Simulation summary

[r2SCAN+rVV10] H2O adsorbed on Si0.5Ge0.5(100)-(2×1), with one Cl on each dimer atom, coverage 0.82 per nm², intact (remark: one random arrangement of the alloy): net charge of the adsorbed species by Bader partitioning = -0.02 e, adsorption-induced vacuum level shift = -0.21 eV